{"formula": "NbN/HfO₂/SiO₂ structure (t_HfO₂ = 1.8 nm, t_SiO₂ = 1 nm) whose cap, oxygen and second planes respectively contain 1 Sr, 3 N and 2 vacancies", "xc": "PBEsol interface line-up with HSE06 oxide band edges", "effective metal work function [eV]": 4.71}
{"formula": "VOF₃", "sg": "Cc, no. 9", "case": "compare: structure", "xc": "LDA against the same structure", "E − E_ref (LDA, ref: lower-energy structure in the trial report) [meV/atom]": 33}
{"formula": "fluorite-type CoSi₂", "observed": "formation enthalpy -24.6 kcal/mol (298 K)", "xc": "DFT-PBE", "formation energy [eV atom⁻¹]": -0.5}
{"formula": "Ca₄O₃(OH)₂", "sg": "P3̄m1, no. 164", "case": "(0001) surface plane", "xc": "r2SCAN+rVV10", "valence band maximum below the vacuum level [eV]": 4.3}
{"formula": "Cs2CaH4", "sg": "I4/mmm", "xc": "DFT (r2SCAN)", "total magnetic moment per atom [μ_B/atom]": 0.0}
{"formula": "Rb2PtH6", "sg": "Fm-3m", "xc": "DFT (r2SCAN)", "mass per unit volume [g/cc]": 4.02, "ΔE vs. competing phases [meV/atom]": -101, "cohesion energy [eV atom⁻¹]": 2.83}
{"formula": "gallium-doped germanium grown at 900 °C with a dopant concentration of 10^20.42 cm⁻³", "xc": "VASP (PBEsol with hybrid band edges)", "log₁₀ of the hole density in cm⁻³": 20.42, "common logarithm of the solubility per cubic centimeter": 20.67, "dopant supersaturation [eV]": -0.199}
{"formula": "SrAg₂Ge₂", "sg": "I4/mmm, no. 139", "xc": "DFT-PBE", "formation energy [eV atom⁻¹]": -0.3}
{"formula": "La₄Lu", "sg": "I4/m, no. 87", "xc": "r2SCAN+rVV10", "formation energy [eV atom⁻¹]": 0.0}
{"formula": "LiMgTa₄O₁₂", "sg": "I4₁md, no. 109", "xc": "DFT (r2SCAN)", "mass per unit volume [g/cc]": 7.60, "ΔE vs. competing phases [meV/atom]": 83, "cohesion energy [eV atom⁻¹]": 6.76, "electronic density of states at the Fermi level N(E_F) [per eV per atom]": 0.26}
{"formula": "Si: the Si(001) surface with 2 Br and 1 H added, and 2 Si removed, structure 7f1b06", "xc": "Our DFT code (PBEsol)", "energy relative to the initial configuration [eV]": 0.40}
{"formula": "Rb₂ZrBr₆", "sg": "Fm3̄m, no. 225", "xc": "hybrid DFT (HSE06)", "calculated lowest direct bandgap [eV]": 3.77}
{"formula": "Ta₆AsSe₃", "sg": "P2₁/m, no. 11", "xc": "DFT (r2SCAN)", "volume per atom [Å³ per atom]": 19}
{"formula": "BaMg2(SO4)3", "sg": "R-3c", "case": "(11-26) surface", "xc": "DFT (r2SCAN)", "E_surf [J/m^2]": 0.6}
{"formula": "ThRh₃B", "sg": "Pm3̄m, no. 221", "xc": "r2SCAN+rVV10", "mass per unit volume [g/cc]": 12.03, "ΔE vs. competing phases [meV/atom]": -29, "cohesion energy [eV atom⁻¹]": 6.94, "electronic density of states at the Fermi level N(E_F) [per eV per atom]": 0.08}
{"formula": "Heusler Ni₂ZnGe", "case": "(110) surface plane", "xc": "RPBE", "E_a(H₂(g) dissociative adsorption, RPBE) [eV]": 0.43, "H₂ dissociation TS energy (RPBE) [eV]": 0.43, "RPBE energy of H₂ fragments coadsorbed on neighboring sites [eV]": 0.05}
{"formula": "Th₃GeO₈", "sg": "I4̄2m, no. 121", "xc": "hybrid DFT (HSE06)", "calculated lowest direct bandgap [eV]": 6.09}
{"formula": "RbAl(OH)₄", "sg": "I4̄, no. 82", "xc": "DFT (r2SCAN)", "volume per atom [Å³ per atom]": 12}
{"formula": "LaYS₃", "sg": "Pnma, no. 62", "xc": "r2SCAN+rVV10", "mass per unit volume [g/cc]": 4.29, "ΔE vs. competing phases [meV/atom]": 26, "cohesion energy [eV atom⁻¹]": 6.04}
{"formula": "HfCd₂B", "sg": "P3̄m1, no. 164", "xc": "DFT (r2SCAN)", "formation energy [eV atom⁻¹]": -0.4}
{"formula": "Cl|Ge3Si1|Cl with 10×10¹² electrons per cm²", "xc": "Our DFT code (LDA, charged gate)", "bandgap Stark shift [meV]": 51, "gate bias (V_G) [V]": -0.255}
{"formula": "Cs₂₀K₆Si₆O₂₅", "sg": "P1, no. 1", "xc": "DFT (r2SCAN)", "total magnetic moment per atom [μ_B/atom]": 0.0}
{"formula": "HfCoGa₅", "sg": "P4/mmm, no. 123", "case": "H interstitial defect (Hᵢ)", "xc": "DFT (r2SCAN)", "binding energy (BE) of one additional H atom [eV]": -0.84, "effective volume of one added hydrogen atom [Å^3]": 3.0, "change in total magnetization of the cell upon insertion of one H atom [Bohr magnetons]": 0.00}
{"formula": "PtBeSi", "sg": "Pnma, no. 62", "xc": "DFT (r2SCAN)", "formation energy [eV atom⁻¹]": -0.6}